{"formula": "CuGa3Os4La2C2", "sg": "I4mm, tetragonal", "xc": "DFT-HSE06", "theoretical electronic band gap [eV]": 0.00}
{"formula": "La5YAs6", "sg": "C2/m", "xc": "PET-OMAD-S (machine-learned potential)", "cell volume per atom [Å³/atom]": 28.2}
{"formula": "(10-10)-oriented Hf2Se surface", "sg": "P63/mmc, hexagonal", "case": "11.8 Å thick film", "xc": "DFT-r2SCAN", "surface formation energy [J/m2]": 2.24}
{"formula": "GaInLi2S4", "sg": "I-4, tetragonal", "case": "Ge_In, sublattice concentration 1/4", "xc": "DFT-HSE06", "remark": "doubtful: it includes the strain energy of another functional's geometry", "ΔE_sub [eV]": 2.12}
{"formula": "CuIrMg4", "sg": "P4/mmm, tetragonal", "case": "Cu_Mg⁰ (13-fold site), 24-atom host supercell", "xc": "DFT-HSE06", "electronic DOS in a window of about ±0.4 eV centered on the Fermi energy [states/eV per atom]": 0.255}
{"formula": "Zr3Ti3Ge2P", "sg": "P-62m", "case": "Mo substituting for Ti, 1 in 9", "xc": "DFT-r2SCAN", "ΔE_sub [eV]": 0.99}
{"formula": "(001)-oriented BiZrHf surface", "sg": "Pnma, orthorhombic", "case": "14.2 Å thick film", "xc": "DFT-HSE06", "theoretical electronic band gap [eV]": 0.00}
{"formula": "Ti4MoC5", "sg": "R-3m", "case": "Si substituting for C (site 1 of 3), 1 in 20", "xc": "DFT-PBEsol", "ΔE_sub [eV]": 3.31}
{"formula": "Rh", "sg": "R-3m", "case": "(0001) surface, 13.1 Å film", "xc": "DFT-r2SCAN", "surface formation energy [J/m2]": 2.15}
{"formula": "Ta2CN", "sg": "Cmc21, orthorhombic", "xc": "r2SCAN+rVV10", "ΔEf [eV per atom]": -0.89}
{"formula": "Ni5InTe", "sg": "P4/mmm", "case": "neutral H interstitial, 28-atom cell, from the pure elements", "xc": "DFT-PBEsol", "formation energy E_f [eV]": -0.13}
{"formula": "AlMg3B8", "sg": "P6/mmm, hexagonal", "case": "Al_Mg⁰ (site 1 of 2), 48-atom host supercell", "xc": "optB88-vdW", "electronic DOS in a window of about ±0.4 eV centered on the Fermi energy [states/eV per atom]": 0.171}